We ran r2SCAN ΔSCF on a Ti atom (bonded to 5 N at 2.03 to 2.14 Å and 1 O at 2.21 Å; bonded to the added O; 4.2 Å into the electrode from the electrode's outer plane) at O on N's site (4.2 Å into the electrode from the electrode's outer plane) in a stack of amorphous Al2O3 between TiN(001) electrodes (remark: atoms' shifts narrowly missed their lab check; one small model of the interface; the stack has a lower, rebuilt form) and found that its core-level Ti 2p3/2 binding energy (from the Fermi level, calibrated to one measured line) is 455.08 eV and its core-level Ti 2p binding-energy shift (relative to the mean line inside the electrode without the defect) is -0.09 eV.